DFT results

Calculations on the band of the umbrella of CH3 bonded to N (one mode per cell) at the reacting site after the step (O)2Hf(NEtMe)2* + H2O → (O)2Hf(NEtMe)(OH)* + HNEtMe (earlier: Hf(NEtMe)4 binds at O-H and loses NEtMe as HNEtMe, then the grafted group loses NEtMe as HNEtMe to another O-H) on a-SiO2 (4.1 OH/nm²) (1.5 nm² per periodic cell) with PBEsol (remark: not checked against measurements; one small patch, and a learned potential made the glass; the product may have lower forms) yield a per-cell infrared absorption intensity for light polarized normal to the surface of 0.0 km/mol.

Calculations on a defect pair of S at the O position and the Cu interstitial (S_O–Cu_i) in monoclinic HfO2 in P2_1/c (charge +2, spin 1/2, on the O site with 3 Hf at a mean 2.08 Å, about C1 symmetry, nucleus: Hf with 7 O at 2.06 to 2.21 Å and 1 Cu at 2.61 Å, 2.61 Å from the atom with the most spin) with DD-PBE0 on HSE06 geometries (remark: hardly checked against measurements for such a metal; the isotropic part lacks core polarization) yield a ¹⁷⁷Hf Fermi contact hyperfine interaction of -4.61 MHz and an axial part (A∥ − A_iso)/2 of the ¹⁷⁷Hf hyperfine tensor of -0.24 MHz.